{"compound": "elementary step NiCl₂* → NiCl* + Cl* over Al/Ni-terminated NiAl(110) with 12.8 Al adatoms per nm²", "system": "supercell area of 0.94 nm²", "method": "harmonic transition-state theory on RPBE//rev-vdW-DF2", "remark": "the surface itself rearranges", "log10 of the backward rate constant in s⁻¹ (300 °C, per site at unit coverages)": 5.8}
{"compound": "isolated Co adatom on a pseudomorphic Ru monolayer on Ta(110)", "method": "transition-state theory on PBEsol", "remark": "not checked against measurements; it's partly embedded in the top layer; functionals disagree on its spin; the clean slab's structure differs between functionals; the added element's arrangement is assumed; the prefactor is assumed, and may be tenfold off", "rate per path of exchange with a surface atom (25 °C) [s⁻¹]": 120, "rate per path of exchange with a surface atom (100 °C) [s⁻¹]": 21000, "rate per path of exchange with a surface atom (250 °C) [s⁻¹]": 8.5e+06, "rate per path of exchange with a surface atom (400 °C) [s⁻¹]": 2.5e+08}
{"compound": "bare hexagonal La2O3(0001)", "system": "ordered monolayer of the phosphonic acid C10H6F17O3P (R-PO(OH)2 → RPO3H* + H*, R = 1H,1H,2H,2H-perfluorodecyl, H* on a surface anion), 2.99 molecules per nm², 2 per cell", "method": "r2SCAN+rVV10 on rev-vdW-DF2 geometries", "remark": "this kind of calculation missed its lab check; such changes were mostly too negative; protons moved, so the layer isn't quite the equation's product; includes a rearrangement of the surface", "change in work function on coating (the step in the vacuum level, with no band bending) [eV]": 1.30}
{"compound": "PH₃ on 1 ML Cl-capped Ge(111) (one Cl atop each top Ge)", "system": "non-dissociative adsorption, θ = 0.80 nm⁻²", "method": "r2SCAN+rVV10", "net Bader charge on the adsorbate [e]": 0.01, "vacuum level shift on adsorption [eV]": 0.00}
{"compound": "a 5-atom Zn cluster on β-Si3N4(10-10) with 4.5 NH2 and 4.5 NH per nm²", "system": "unreacted with the surface", "method": "rev-vdW-DF2", "remark": "the same calculation in r2SCAN+rVV10 missed its lab check; the flat form isn't level", "energy of the heaped or upright form less the flat-lying form [eV]": -0.65}
{"compound": "tungsten", "space_group": "No. 229", "system": "periodically ordered alloy containing 1 Au_W per 16 W lattice sites, W₁₅Au (Pm-3m), neutral cell", "method": "DFT (PBEsol)", "mean lattice constant a (of the host's cell) [Å]": 3.161}
{"compound": "RuTi", "space_group": "Pm-3m", "system": "dissolved Au, rich limits set by the pure elements or spontaneous vacancies, ignoring other compounds", "method": "DFT (r2SCAN)", "remark": "this method missed its lab check; may not be converged with the cell's size; this route is in doubt", "equilibrium activation energy of diffusion by Ti vacancies, from its most stable site (Ru-rich) [eV]": 4.97, "equilibrium activation energy of diffusion by Ti vacancies, from its most stable site (Ti-rich) [eV]": 9.06}
{"compound": "hydroxylated (1̄11) surface of monoclinic HfO₂ with 2.3 terminal and 2.3 bridging OH groups per nm²", "system": "Br atom (bonded to Si, and to Hf of the surface; one of 2 alike) of intact adsorbed SiBr4, coverage = 0.76/nm2", "method": "r2SCAN+rVV10", "remark": "partly dissociated, with a bond stretched by over 18%; at best metastable, as a reacted form is lower", "bond length Br-Si [Å]": 2.47, "bond length Br-Hf (to the surface) [Å]": 2.93, "height above the adsorbate-free surface's top heavy atom [Å]": 1.4}